Calculated properties

We ran r²SCAN on Y3Zn2Si3 (Cmcm) and found that its average atomic basin volume of yttrium from Bader analysis is 16.5 Å^3, its average atomic basin volume of zinc from Bader analysis is 19.1 Å^3 and its average atomic basin volume of silicon from Bader analysis is 24.7 Å^3.
We ran r²SCAN on AgAuZn (P-6m2) and found that its average atomic basin volume of silver from Bader analysis is 16.6 Å^3, its average atomic basin volume of gold from Bader analysis is 19.8 Å^3 and its average atomic basin volume of zinc from Bader analysis is 13.1 Å^3.
We ran r²SCAN+rVV10 on triclinic Br2IIn (P-1, #2) and found that its average atomic basin volume of indium from Bader analysis is 15.9 Å^3, its average atomic basin volume of iodine from Bader analysis is 45.1 Å^3 and its average atomic basin volume of bromine from Bader analysis is 37.4 Å^3.
We ran r²SCAN on triclinic K2O21Pb4Si8 (P-1, #2) and found that its average atomic basin volume of potassium from Bader analysis is 20.4 Å^3, its average atomic basin volume of lead from Bader analysis is 26.1 Å^3, its average atomic basin volume of silicon from Bader analysis is 2.8 Å^3 and its average atomic basin volume of oxygen from Bader analysis is 17.1 Å^3.
We ran r²SCAN on rhombohedral Al3La2Pd (R-3m, #166) and found that its average atomic basin volume of lanthanum from Bader analysis is 22.7 Å^3, its average atomic basin volume of palladium from Bader analysis is 25.8 Å^3 and its average atomic basin volume of aluminum from Bader analysis is 19.1 Å^3.
We ran r²SCAN on monoclinic AuCa2Pd2 (C2/c, #15) and found that its average atomic basin volume of calcium from Bader analysis is 13.9 Å^3, its average atomic basin volume of palladium from Bader analysis is 25.0 Å^3 and its average atomic basin volume of gold from Bader analysis is 28.7 Å^3.
We ran r²SCAN on tetragonal Cu2PSiSr (I4mm, #107) and found that its average atomic basin volume of strontium from Bader analysis is 16.7 Å^3, its average atomic basin volume of copper from Bader analysis is 14.2 Å^3, its average atomic basin volume of silicon from Bader analysis is 17.2 Å^3 and its average atomic basin volume of phosphorus from Bader analysis is 22.0 Å^3.
We ran r²SCAN on monoclinic Ca2Pd2Sn (C2/c, #15) and found that its average atomic basin volume of calcium from Bader analysis is 14.6 Å^3, its average atomic basin volume of palladium from Bader analysis is 27.2 Å^3 and its average atomic basin volume of tin from Bader analysis is 30.6 Å^3.
We ran r²SCAN on tetragonal HfLi2MgS4 (I-4m2, #119) and found that its average atomic basin volume of lithium from Bader analysis is 3.6 Å^3, its average atomic basin volume of magnesium from Bader analysis is 5.5 Å^3, its average atomic basin volume of hafnium from Bader analysis is 12.2 Å^3 and its average atomic basin volume of sulfur from Bader analysis is 28.9 Å^3.
When tetragonal Au3Ge4La2Pt (P-4m2, #115) is calculated with r²SCAN, the average atomic basin volume of lanthanum from Bader analysis is 22.1 Å^3, the average atomic basin volume of platinum from Bader analysis is 22.9 Å^3, the average atomic basin volume of gold from Bader analysis is 23.5 Å^3 and the average atomic basin volume of germanium from Bader analysis is 17.3 Å^3.
When orthorhombic potassium pentaselenide (P212121, #19) is calculated with r²SCAN+rVV10, the average atomic basin volume of potassium from Bader analysis is 21.6 Å^3 and the average atomic basin volume of selenium from Bader analysis is 32.0 Å^3.
We ran r²SCAN+rVV10 on trigonal AgCl6RbTe (P312, #149) and found that its average atomic basin volume of rubidium from Bader analysis is 29.0 Å^3, its average atomic basin volume of silver from Bader analysis is 19.7 Å^3, its average atomic basin volume of tellurium from Bader analysis is 17.3 Å^3 and its average atomic basin volume of chlorine from Bader analysis is 33.9 Å^3.
When NaAgZn2Br6 (C2/c) is calculated with r²SCAN+rVV10, the average atomic basin volume of sodium from Bader analysis is 9.7 Å^3, the average atomic basin volume of silver from Bader analysis is 20.1 Å^3, the average atomic basin volume of zinc from Bader analysis is 13.9 Å^3 and the average atomic basin volume of bromine from Bader analysis is 36.6 Å^3.
When tetragonal Au3CaCu (I4mm, #107) is calculated with r²SCAN, the average atomic basin volume of calcium from Bader analysis is 14.0 Å^3, the average atomic basin volume of copper from Bader analysis is 14.8 Å^3 and the average atomic basin volume of gold from Bader analysis is 23.6 Å^3.
When monoclinic F4NiSr (P21/c, #14) is calculated with r²SCAN+U, the average atomic basin volume of strontium from Bader analysis is 16.7 Å^3, the average atomic basin volume of nickel from Bader analysis is 8.8 Å^3 and the average atomic basin volume of fluorine from Bader analysis is 14.0 Å^3.
We ran r²SCAN+rVV10 on monoclinic I4LiPt (P21/c, #14) and found that its average atomic basin volume of lithium from Bader analysis is 3.9 Å^3, its average atomic basin volume of platinum from Bader analysis is 19.9 Å^3 and its average atomic basin volume of iodine from Bader analysis is 40.9 Å^3.